First-principles data

Within HSE06 on r²SCAN+rVV10 geometries, an antiparallel bilayer of PtSe2 in AbC AcB stacking (at -2% biaxial strain, sites lettered from the bottom, anions in capitals) (remark: not checked against measurements) is found to have an energy of the top of the valence band measured from the vacuum level on the upper side, at 0.24 of the distance from Γ to K of -5.643 eV, a VBM weight on layer 1 from the bottom of 53 %, a VBM weight on layer 2 from the bottom of 47 %, a conduction band minimum at 0.72 of the way along Γ–K relative to the top vacuum level of -4.262 eV, a share of the CBM partial charge density in layer 1 from the bottom of 35 % and a share of the CBM partial charge density in layer 2 from the bottom of 65 %.